Calculated properties

When Sr₇W₄O₁₉ (strontium tungsten oxide) [C2/m, monoclinic] is calculated with r²SCAN, the r2SCAN band gap before spin-orbit correction is 3.21 eV.